TiNbMo2 (Fm-3m) / r²SCAN / absorption of a small sphere in water (400 to 700 nm): 12 μm²/μm³ / absorption of a small sphere in water (700 to 1350 nm): 4.0 μm²/μm³
Sr₃CuAu (C2/m, no. 12) / r²SCAN / absorption of a small sphere in water (400 to 700 nm): 54 μm²/μm³ / absorption of a small sphere in water (700 to 1350 nm): 6.7 μm²/μm³
Cs₂NaCdF₆ (Fm3̄m, no. 225) / r²SCAN / absorption of a small sphere in water (400 to 700 nm): 12 μm²/μm³ / absorption of a small sphere in water (700 to 1350 nm): 4.4 μm²/μm³
Zn5Al7 (Pmm2) / r²SCAN / absorption of a small sphere in water (400 to 700 nm): 4.2 μm²/μm³ / absorption of a small sphere in water (700 to 1350 nm): 1.1 μm²/μm³